Calculated properties

Al(OH)F2 (I41/amd)
functional: G₀W₀@r2SCAN
theoretical minimum direct band gap (G0W0+SOC): 10.49 eV
smallest vertical gap minus band gap by single-shot GW including spin-orbit effects: 0.11 eV

lutetium oxychloride (LuOCl) (R-3m)
functional: G₀W₀@r2SCAN (with r2SCAN's spin-orbit coupling added)
theoretical minimum direct band gap (G0W0+SOC): 7.05 eV
smallest vertical gap minus band gap by single-shot GW including spin-orbit effects: 0.15 eV

alpha-NaFeO2-type potassium bismuth sulfide
functional: G₀W₀@r2SCAN (with r2SCAN's spin-orbit coupling added)
theoretical minimum direct band gap (G0W0+SOC): 2.11 eV
smallest vertical gap minus band gap by single-shot GW including spin-orbit effects: 0.33 eV

RbGaSb2 (Cc)
functional: G₀W₀@r2SCAN (with r2SCAN's spin-orbit coupling added)
theoretical minimum direct band gap (G0W0+SOC): 1.85 eV
smallest vertical gap minus band gap by single-shot GW including spin-orbit effects: 0.08 eV

BaZnBr4 (I41/a)
functional: G₀W₀@r2SCAN (with r2SCAN's spin-orbit coupling added)
theoretical minimum direct band gap (G0W0+SOC): 6.06 eV
smallest vertical gap minus band gap by single-shot GW including spin-orbit effects: 0.00 eV

RbAuF4 (I4/mcm)
functional: G₀W₀@r2SCAN (with r2SCAN's spin-orbit coupling added)
theoretical minimum direct band gap (G0W0+SOC): 6.97 eV
smallest vertical gap minus band gap by single-shot GW including spin-orbit effects: 0.00 eV

KLiTe (P4/nmm)
functional: G₀W₀@r2SCAN (with r2SCAN's spin-orbit coupling added)
theoretical minimum direct band gap (G0W0+SOC): 3.98 eV
smallest vertical gap minus band gap by single-shot GW including spin-orbit effects: 0.00 eV

cotunnite (lead chloride)
functional: G₀W₀@r2SCAN (with r2SCAN's spin-orbit coupling added)
theoretical minimum direct band gap (G0W0+SOC): 5.11 eV
smallest vertical gap minus band gap by single-shot GW including spin-orbit effects: 0.16 eV

6H-PbI2 (P3m1)
functional: G₀W₀@r2SCAN (with r2SCAN's spin-orbit coupling added)
theoretical minimum direct band gap (G0W0+SOC): 2.61 eV
smallest vertical gap minus band gap by single-shot GW including spin-orbit effects: 0.00 eV

tetragonal barium tungstate
functional: G₀W₀@r2SCAN (with r2SCAN's spin-orbit coupling added)
theoretical minimum direct band gap (G0W0+SOC): 7.30 eV
smallest vertical gap minus band gap by single-shot GW including spin-orbit effects: 0.08 eV

CsCl-type rubidium fluoride
functional: G₀W₀@r2SCAN (with r2SCAN's spin-orbit coupling added)
theoretical minimum direct band gap (G0W0+SOC): 10.75 eV
smallest vertical gap minus band gap by single-shot GW including spin-orbit effects: 0.00 eV

Ba2Sr2As2Te (R-3m)
functional: G₀W₀@r2SCAN (with r2SCAN's spin-orbit coupling added)
theoretical minimum direct band gap (G0W0+SOC): 2.57 eV
smallest vertical gap minus band gap by single-shot GW including spin-orbit effects: 0.03 eV

ordered Hg0.25Cd0.75Te (P-43m)
functional: G₀W₀@r2SCAN (with r2SCAN's spin-orbit coupling added)
theoretical minimum direct band gap (G0W0+SOC): 0.99 eV
smallest vertical gap minus band gap by single-shot GW including spin-orbit effects: 0.00 eV

Rb3YCl6 (P21/c)
functional: G₀W₀@r2SCAN (with r2SCAN's spin-orbit coupling added)
theoretical minimum direct band gap (G0W0+SOC): 8.78 eV
smallest vertical gap minus band gap by single-shot GW including spin-orbit effects: 0.09 eV

LuBiCl6 (Amm2)
functional: G₀W₀@r2SCAN (with r2SCAN's spin-orbit coupling added)
theoretical minimum direct band gap (G0W0+SOC): 4.26 eV
smallest vertical gap minus band gap by single-shot GW including spin-orbit effects: 0.19 eV

PdF2-type zinc fluoride
functional: G₀W₀@r2SCAN (with r2SCAN's spin-orbit coupling added)
theoretical minimum direct band gap (G0W0+SOC): 7.79 eV
smallest vertical gap minus band gap by single-shot GW including spin-orbit effects: 0.00 eV

cesium tetrafluoroaurate (CsAuF4) (Immm)
functional: G₀W₀@r2SCAN (with r2SCAN's spin-orbit coupling added)
theoretical minimum direct band gap (G0W0+SOC): 6.66 eV
smallest vertical gap minus band gap by single-shot GW including spin-orbit effects: 0.18 eV

actinium oxyiodide (AcOI) (P4/nmm)
functional: G₀W₀@r2SCAN (with r2SCAN's spin-orbit coupling added)
theoretical minimum direct band gap (G0W0+SOC): 5.37 eV
smallest vertical gap minus band gap by single-shot GW including spin-orbit effects: 0.00 eV

cesium tetraiodogallate (CsGaI4) (I-4)
functional: G₀W₀@r2SCAN (with r2SCAN's spin-orbit coupling added)
theoretical minimum direct band gap (G0W0+SOC): 4.82 eV
smallest vertical gap minus band gap by single-shot GW including spin-orbit effects: 0.39 eV

cesium hexabromoselenate (Cs2SeBr6) (Fm-3m)
functional: G₀W₀@r2SCAN (with r2SCAN's spin-orbit coupling added)
theoretical minimum direct band gap (G0W0+SOC): 3.38 eV
smallest vertical gap minus band gap by single-shot GW including spin-orbit effects: 0.22 eV

Na2SBr6 (R-3)
functional: G₀W₀@r2SCAN (with r2SCAN's spin-orbit coupling added)
theoretical minimum direct band gap (G0W0+SOC): 3.49 eV
smallest vertical gap minus band gap by single-shot GW including spin-orbit effects: 0.18 eV

lutetium tantalate (LuTaO4) (I41/a)
functional: G₀W₀@r2SCAN (with r2SCAN's spin-orbit coupling added)
theoretical minimum direct band gap (G0W0+SOC): 6.61 eV
smallest vertical gap minus band gap by single-shot GW including spin-orbit effects: 0.12 eV

LuAl3C3 (P63/mmc)
functional: G₀W₀@r2SCAN (with r2SCAN's spin-orbit coupling added)
theoretical minimum direct band gap (G0W0+SOC): 2.00 eV
smallest vertical gap minus band gap by single-shot GW including spin-orbit effects: 1.24 eV

Cs2AuBr (R-3m)
functional: G₀W₀@r2SCAN (with r2SCAN's spin-orbit coupling added)
theoretical minimum direct band gap (G0W0+SOC): 5.37 eV
smallest vertical gap minus band gap by single-shot GW including spin-orbit effects: 0.26 eV

lutetium oxybromide (LuOBr) (P4/nmm)
functional: G₀W₀@r2SCAN (with r2SCAN's spin-orbit coupling added)
theoretical minimum direct band gap (G0W0+SOC): 6.49 eV
smallest vertical gap minus band gap by single-shot GW including spin-orbit effects: 0.11 eV

TlLuS2 (R-3m)
functional: G₀W₀@r2SCAN (with r2SCAN's spin-orbit coupling added)
theoretical minimum direct band gap (G0W0+SOC): 3.43 eV
smallest vertical gap minus band gap by single-shot GW including spin-orbit effects: 1.49 eV

sodium hexabromoplatinate(IV) (Na2PtBr6) (Fm-3m)
functional: G₀W₀@r2SCAN (with r2SCAN's spin-orbit coupling added)
theoretical minimum direct band gap (G0W0+SOC): 2.94 eV
smallest vertical gap minus band gap by single-shot GW including spin-orbit effects: 0.09 eV

CsSbO2 (C2/c)
functional: G₀W₀@r2SCAN (with r2SCAN's spin-orbit coupling added)
theoretical minimum direct band gap (G0W0+SOC): 4.36 eV
smallest vertical gap minus band gap by single-shot GW including spin-orbit effects: 0.02 eV

Cs2HfF6 (P-3m1)
functional: G₀W₀@r2SCAN (with r2SCAN's spin-orbit coupling added)
theoretical minimum direct band gap (G0W0+SOC): 11.62 eV
smallest vertical gap minus band gap by single-shot GW including spin-orbit effects: 0.00 eV

BiCdO2I (Amm2)
functional: G₀W₀@r2SCAN (with r2SCAN's spin-orbit coupling added)
theoretical minimum direct band gap (G0W0+SOC): 2.90 eV
smallest vertical gap minus band gap by single-shot GW including spin-orbit effects: 0.11 eV

lithium barium fluoride (LiBaF3) (Pm-3m)
functional: G₀W₀@r2SCAN (with r2SCAN's spin-orbit coupling added)
theoretical minimum direct band gap (G0W0+SOC): 10.83 eV
smallest vertical gap minus band gap by single-shot GW including spin-orbit effects: 0.00 eV

antifluorite lithium telluride
functional: G₀W₀@r2SCAN (with r2SCAN's spin-orbit coupling added)
theoretical minimum direct band gap (G0W0+SOC): 4.69 eV
smallest vertical gap minus band gap by single-shot GW including spin-orbit effects: 0.77 eV